formula, symmetry, system, functional, remark, result, expt.
Ga4Se2Te3S, P1, -, r2SCAN, -, effective mass of electrons 0.21 m_0, -
Ti6C, "Cmmm, orthorhombic", -, r2SCAN, -, electronic DOS in a window of about ±0.2 eV centered on the Fermi energy 0.740 states/eV per atom, -
K2Sn2TeSe5, "P1, triclinic", -, GW (G0W0@PBE), -, calculated bandgap energy 2.1 eV, -
Be2Zn3Se4Te, R3m, -3% biaxial strain in the (11-20) plane, HSE06, -, calculated bandgap energy 2.6 eV, -
InAl3N3As, "Pm, monoclinic", at 16 GPa, AM05, -, calculated bandgap energy 0.0 eV, -
SnPtS2Te2, "P2/m, monoclinic", -, optB88-vdW, -, Debye temperature from elastic constants 191.1 K, -
CaY2S3O, Cm, -, PBEsol, -, effective mass of electrons 0.97 m_0, -
Ba3CaTe4, "Cmmm, orthorhombic", -, GLLB-SC, doubtful, effective mass of electrons 0.40 m_0, -
Ru3CN2, "Amm2, orthorhombic", -, optB88-vdW, doubtful: it includes the strain energy of another functional's geometry, heat of formation 0.6 eV per atom, -
Cs2Rb2K3NaS4, "Fmm2, orthorhombic", -, PBEsol, -, min. optical phonon freq. at Γ (imag. as negative) 38.62 1/cm; mean electronic dielectric constant ε∞ 3.680; long-wavelength refractive index n∞ averaged over polarisation directions 1.918, -
Si2SSe3, "C2, monoclinic", -, PBEsol, -, effective mass of electrons 0.48 m_0, -
Pb3ZnSTeSe2, "Amm2, orthorhombic", -, HSE06, -, average distance between each Se atom and its closest neighbour 2.570 Å, -
Pt2Rh, P-3m1, -, PBEsol, -, phonon resistivity ρph perpendicular to c at room temperature 8.757 μΩ-cm; phonon-limited resistivity along the c axis at room temperature 9.638 μΩ-cm; λep 0.550; electron mean free path (EMFP) at room temperature 4.688 nm, -
SrLaAgSeTe2, "Cmcm, orthorhombic", -, HISS+SOC, -, calculated bandgap energy 1.7 eV, -
CsYSTe, R3m, -, PBEsol, -, heat of formation -1.6 eV per atom, -
tin diselenide, "P6_3/mmc, hexagonal", -, HSE06+D3(BJ), -, calculated bandgap energy 0.0 eV, SnSe2 (P-3m1): band gap 1.02 eV